First-principles data

Compound  Symmetry  Functional  Result  observed
TiSi  Cmmm  PET-OMAD-S (machine-learned potential)  VRH shear modulus G 50.12 GPa; E_VRH 133.7 GPa; ν (Hill average) 0.334; polycrystalline longitudinal elastic wave velocity v_l 6.700 km/s; aggregate shear-wave velocity V_S 3.346 km/s; Debye temperature derived from elastic moduli 462.8 K  TiSi (Pnma): Young's modulus 214.84 GPa
CaMgZr2P4  P4/mmm  MACE-MPA-0 (machine-learned potential)  VRH shear modulus G 54.12 GPa; E_VRH 135.4 GPa; elastic stiffness coefficient c11 207.8 GPa; elastic stiffness coefficient c12 26.05 GPa; elastic stiffness coefficient c13 33.44 GPa; elastic stiffness coefficient c33 214.5 GPa  -
Mg3GeO4  Cmmm, orthorhombic  MACE-MPA-0 (machine-learned potential)  VRH shear modulus G 62.98 GPa; E_VRH 164.8 GPa  -
Ga7BN8  Pm, monoclinic  PET-OMAD-S (machine-learned potential)  VRH shear modulus G 114.0 GPa; E_VRH 286.4 GPa; ν (Hill average) 0.256; estimated Vickers hardness (empirical correlation) 17.22 GPa; polycrystalline longitudinal elastic wave velocity v_l 7.604 km/s; aggregate shear-wave velocity V_S 4.355 km/s  -